Simulation summary

r2SCAN on r2SCAN+rVV10 geometries run on non-crystalline Si₃N₄, one H2 molecule, bottleneck of one cell, ring atoms: 4 Si and 4 N, center to nearest atom of unperturbed glass: 1.8 Å, shortest contact: 1.87 Å for H–Si (remark: not checked against measurements; a learned potential made the glass; for the intact gas, which may also react with the glass) finished: permeation energy barrier ΔE_perm (top of the easiest pathway through the glass, with the free gas as zero) = 3.27 eV, diffusion activation energy E_D (maximum along the most favourable pathway through the glass, measured from the most stable site) = 2.97 eV
r²SCAN run on a-In-Ga-O (cation ratio In:Ga = 3:1), O atom (bonded to 4 In; to 3 In without the defect; 2.47 Å from the defect) at interstitial H (charge -1; as H on metal; nearest metals In at 1.8 Å, In at 2.0 Å, Ga at 2.4 Å, In at 2.9 Å and In at 3.5 Å) (remark: not checked against measurements; a learned potential made the glass; usually not the lowest form at this charge; includes a lasting rearrangement of the glass; without the cell's charged background, about 0.2 eV higher per unit of positive charge; with the core hole its sign may differ) finished: initial-state oxygen 1s core-electron binding energy minus its mean value in the film without defects = 0.10 eV, defect-induced initial-state shift in the O 1s binding energy of the same atom = -0.01 eV